DFT results

- zinc-blende ZnS(110) with as many H₂S as top-layer Zn, one in three dissociated to SH and H, surface S atom (bonded to H and Zn, and to O of the adsorbate; donating an H bond to S; 0.2 Å below the adsorbate-free surface's top heavy atom) beside reacted atomic O (turned into OH (with H from the slab, on S)), θ = 0.82 nm⁻²: r²SCAN on r²SCAN+rVV10 geometries (remark: the surface is metastable, as it has a lower form; other products may be lower; less sure, as electrons probably drifted into a level that the hole pulls down) Bader charge of S with the core hole (hole charge included) 0.32 e
- SiO₂(101) (α-cristobalite, OSiMe3: 2.4 nm⁻², OH: 2.4 nm⁻²), S atom (in COS; bonded to C) of reacted COS (turned into C2H3OS (with CH3 from the slab, on Si)), θ = 0.61 nm⁻²: r²SCAN on r²SCAN+rVV10 geometries (remark: one of several forms of this termination; other products may be lower) ground-state partial charge on S from Bader analysis 0.14 e, Bader charge of S with the core hole (hole charge included) 0.04 e, extra electrons in the adsorbate's Bader volumes with the core hole relative to the ground state (overestimate of charge transfer) 0.35
- wurtzite GaN (space group No. 186), Zn–S complex (ZnGa–SN), charge 0, atom: S with 3 Ga at 2.23 to 2.24 Å and 1 Zn at 2.27 Å, part of the defect: r²SCAN ground-state q_Bader(S) -1.01 e
- pristine TiN (100) facet, S atom (in FS; bonded to F, and to 2 Ti of the surface) of reacted SF4 (split into FS (on Ti) and 3 × F (on Ti)), θ = 0.86 nm⁻²: r²SCAN on r²SCAN+rVV10 geometries (remark: other products may be lower) ground-state partial charge on S from Bader analysis 0.12 e, Bader charge of S with the core hole (hole charge included) 0.14 e, extra electrons in the adsorbate's Bader volumes with the core hole relative to the ground state (overestimate of charge transfer) 0.84
- CuAu-I ordered InGaAs2 (space group P-4m2), Be on Ga's site next to S on As's site, In and Ga in alternate (001) planes (the real alloy is mostly random), charge 0, atom: S with 1 Be at 2.31 Å, 1 Ga at 2.51 Å and 2 In at 2.64 Å, part of the defect: r²SCAN ground-state q_Bader(S) -1.03 e
- excess sulfur atom in a-Ti₃₇Al₂₇C₃₆, in one cell, at the most stable site, with nearby atoms Al 2.32, Ti 2.34, Ti 2.40, Ti 2.52, Ti 2.59 Å away: r²SCAN (remark: a most stable site has a host atom moved to another place, and a lower one may have been missed; a learned potential made the glass) net Bader charge of the sulfur atom -1.55 e, approximate partial volume of S 16.1 Å³, maximum host-atom displacement (C atom) 4.73 Å
- excess sulfur atom in a-WN, strongest binding site in one cell, W neighbor distances 2.34/2.44/2.53 Å: r²SCAN (remark: a learned potential made the glass) net Bader charge of the sulfur atom -0.84 e, approximate partial volume of S 25.2 Å³, maximum host-atom displacement (N atom) 1.37 Å
- hydroxylated monoclinic (1̄11) HfO₂ with surface densities of 2.3 × 10¹⁴ cm⁻² terminal OH, 2.3 × 10¹⁴ cm⁻² bridging OH and 2.3 × 10¹⁴ cm⁻² H₂O, S atom (bonded to H and C, and to Hf of the surface) of intact adsorbed EtSH, θ = 0.76 nm⁻²: r²SCAN on r²SCAN+rVV10 geometries ground-state partial charge on S from Bader analysis -0.09 e, Bader charge of S with the core hole (hole charge included) -0.09 e, extra electrons in the adsorbate's Bader volumes with the core hole relative to the ground state (overestimate of charge transfer) 0.18